Simulation summary

a-SiO2 slab with 4.1 surface OH per nm², bis(cyclopentadienyl)dimethylhafnium adsorbed on a full inhibitor layer of butylphosphonic acid (bound by BuPO3H2 + OH* → PC4H10O3* + H2O; 3.4 per nm²), less one molecule per cell,, in-plane cell area 1.45 nm²
functional: transition-state theory on r²SCAN+rVV10
remark: not checked against measurements; one patch of a glass that a learned potential made; the slab has a lower form; with estimated vibrations
Arrhenius activation energy of molecular desorption (250 °C): 0.68 eV
log10 of the prefactor of molecular desorption in s⁻¹ (250 °C): 17.8
log10 of the rate constant of molecular desorption in s⁻¹ (150 °C): 9.6
log10 of the rate constant of molecular desorption in s⁻¹ (250 °C): 11.2
log10 of the rate constant of molecular desorption in s⁻¹ (350 °C): 12.3